Computed values

According to r2SCAN+rVV10, C2H4 adsorbed on Si(111), with one H on each top Si atom (coverage 0.87 per nm², intact) (remark: at best metastable, as a reacted form is lower in r2SCAN+rVV10) has a deformation energy of the surface of 0.00 eV, a deformation energy of the adsorbate of 0.00 eV, an interaction energy of the deformed adsorbate and surface of -0.13 eV, a nonlocal dispersion term of the adsorption energy of -0.10 eV, a zero-point energy change on adsorption of 0.02 eV and a highest harmonic wavenumber of the adsorbate of 3218 cm-1.
According to r2SCAN+rVV10, H2O on substrate-free graphene (molecularly adsorbed at 0.77 per nm²) has a deformation energy of the surface of 0.00 eV, a deformation energy of the adsorbate of 0.00 eV, an interaction energy of the deformed adsorbate and surface of -0.13 eV, a nonlocal dispersion term of the adsorption energy of -0.06 eV, a zero-point energy change on adsorption of 0.02 eV and a highest harmonic wavenumber of the adsorbate of 3888 cm-1.
At the r2SCAN+rVV10 level, Hf(OEt)4 adsorbed on 4H-SiC(0001), with one OH on each top Si atom (coverage 0.56 per nm², intact) (remark: an idealized termination; at best metastable, as a reacted form is lower in r2SCAN+rVV10) shows a deformation energy of the surface of 1.21 eV, a deformation energy of the adsorbate of 1.50 eV, an interaction energy of the deformed adsorbate and surface of -4.09 eV and a nonlocal dispersion term of the adsorption energy of -0.82 eV.
At the r2SCAN+rVV10 level, SiH(NMe2)3 adsorbed on Si0.5Ge0.5(100)-(2×1), with one H on each dimer atom (coverage 0.82 per nm², intact) (remark: one random arrangement of the alloy) shows a deformation energy of the surface of 0.01 eV, a deformation energy of the adsorbate of 0.03 eV, an interaction energy of the deformed adsorbate and surface of -0.62 eV and a nonlocal dispersion term of the adsorption energy of -0.50 eV.
At the r2SCAN+rVV10 level, SiH3 adsorbed on the hydroxylated monoclinic HfO2 (-111) surface (2.3 terminal OH/nm² and 2.3 bridging OH/nm²) (molecularly adsorbed at 0.76 per nm²) shows a deformation energy of the surface of 2.40 eV, a deformation energy of the adsorbate of 0.50 eV, an interaction energy of the deformed adsorbate and surface of -3.96 eV, a nonlocal dispersion term of the adsorption energy of -0.23 eV, a zero-point energy change on adsorption of 0.17 eV and a highest harmonic wavenumber of the adsorbate of 2071 cm-1.
According to r2SCAN+rVV10, H2S on NH-terminated TiN(111), with 1 ML NH in the next-layer N sites (molecularly adsorbed at 1.08 per nm²) (remark: an idealized termination) has a deformation energy of the surface of 0.03 eV, a deformation energy of the adsorbate of 0.00 eV, an interaction energy of the deformed adsorbate and surface of -0.29 eV, a nonlocal dispersion term of the adsorption energy of -0.14 eV, a zero-point energy change on adsorption of 0.04 eV and a highest harmonic wavenumber of the adsorbate of 2691 cm-1.
At the r2SCAN+rVV10 level, SiH4 on unpassivated AlN(10-10) (molecularly adsorbed at 1.08 per nm²) (remark: at best metastable, as a reacted form is lower in r2SCAN+rVV10) shows a deformation energy of the surface of 0.05 eV, a deformation energy of the adsorbate of 0.09 eV, an interaction energy of the deformed adsorbate and surface of -0.72 eV, a nonlocal dispersion term of the adsorption energy of -0.17 eV, a zero-point energy change on adsorption of 0.05 eV and a highest harmonic wavenumber of the adsorbate of 2296 cm-1.
According to r2SCAN+rVV10, H2Se on an isolated monolayer of MoS2 (molecularly adsorbed at 0.72 per nm²) has a deformation energy of the surface of 0.00 eV, a deformation energy of the adsorbate of 0.00 eV, an interaction energy of the deformed adsorbate and surface of -0.19 eV, a nonlocal dispersion term of the adsorption energy of -0.13 eV, a zero-point energy change on adsorption of 0.02 eV and a highest harmonic wavenumber of the adsorbate of 2418 cm-1.
According to r2SCAN+rVV10, MoF6 on an isolated monolayer of WSe2 (molecularly adsorbed at 0.66 per nm²) (remark: the gap nearly closes, so it's sensitive to the cell and method) has a deformation energy of the surface of 0.00 eV, a deformation energy of the adsorbate of 0.02 eV, an interaction energy of the deformed adsorbate and surface of -0.43 eV and a nonlocal dispersion term of the adsorption energy of -0.23 eV.
According to r2SCAN+rVV10, the WF6 adsorption complex on clean Co(0001) (molecularly adsorbed at 1.19 per nm²) (remark: partly dissociated, with a bond stretched by over 18%) has a deformation energy of the surface of 0.42 eV, a deformation energy of the adsorbate of 5.07 eV, an interaction energy of the deformed adsorbate and surface of -6.32 eV and a nonlocal dispersion term of the adsorption energy of -0.61 eV.
According to r2SCAN+rVV10, (benzene)(1,3-cyclohexadiene)ruthenium adsorbed on hydroxylated monoclinic ZrO2(-111), with 4.5 bridging OH per nm² (molecularly adsorbed at 0.75 per nm²) has a deformation energy of the surface of 0.12 eV, a deformation energy of the adsorbate of 0.04 eV, an interaction energy of the deformed adsorbate and surface of -1.11 eV and a nonlocal dispersion term of the adsorption energy of -0.59 eV.
According to r2SCAN+rVV10, TaCl5 on unpassivated MgO(100) (molecularly adsorbed at 0.71 per nm²) (remark: a bond of the surface opens) has a deformation energy of the surface of 1.73 eV, a deformation energy of the adsorbate of 1.33 eV, an interaction energy of the deformed adsorbate and surface of -5.88 eV, a nonlocal dispersion term of the adsorption energy of -0.51 eV, a zero-point energy change on adsorption of 0.03 eV and a highest harmonic wavenumber of the adsorbate of 408 cm-1.